Computed values

* hafnium oxide [Pca21, No. 29], (100) surface plane, d_slab = 7.8 Å: HSE06@PBE ionization energy 8.45 eV
* tungsten dioxide, two-dimensional (2D) nanosheet: PBEsol ionization energy 6.39 eV
* CaCd2Sb2 [P-3m1], (10-11) surface, 10.6 Å film: PBE+D3(BJ) ionization energy 4.27 eV
* CsCl-type CsBr [Pm-3m], (110) surface, 6.0 Å film: r2SCAN+D3(BJ) ionization energy 5.53 eV; vs measured: CsBr (Pm-3m): ionisation energy 7.29 eV (photoelectric threshold)
* ordered AlP0.8As0.2 [R3m, No. 160], (11-20) surface plane, d_slab = 3.9 Å: PBE ionization energy 5.95 eV
* tetragonal stannous fluoride, (001) surface plane, d_slab = 12.4 Å: HSE06 ionization energy 6.29 eV
* ordered Mg0.5Zn0.5O [R-3m, No. 166], (10-10) surface plane, d_slab = 3.5 Å: PBEsol+D3 ionization energy 5.37 eV
* ordered W0.5Mo0.5S2 [Pmma, No. 51], two-dimensional (2D) nanosheet, 3 ML: LAK ionization energy 5.42 eV